Calculated properties

crystal & case & functional & remark & shortest bond length Ta-N [Å] & longest bond length Ta-N [Å] & bond length Ta-N (to the adsorbate) [Å] \\
\hline
adsorbate-free cubic-phase TaN(100) with structural distortion & surface Ta atom (bonded to 5 N, and to N of the adsorbate; 0.6 Å below the adsorbate-free surface's top heavy atom; one of 2 alike) beside intact adsorbed SiH(NMe2)3, θ = 0.65 nm⁻² & r²SCAN+rVV10 & the thin slab distorts; the surface is metastable, as it has a lower form & 2.21 & 2.32 & 2.28 \\